First-principles data

Li2PuAu2Sb2 (R-3m); r²SCAN; magnetization M 0.00 μB/atom
Ni(NO3)2 (R-3); HSE; computed min. direct gap 5.22 eV